crystal; space group; theory; formation energy per atom [eV atom⁻¹]
ordered Ca₄As₂.₅P₀.₅; I4̄, no. 82; r²SCAN+rVV10; -1.3
KGe₃SbO₉; P6̄c2, no. 188; r2SCAN; -1.8